- Ca6VO8 (Fm-3m): hybrid DFT (HSE06) largest on-site spin moment 1.006 Bohr magnetons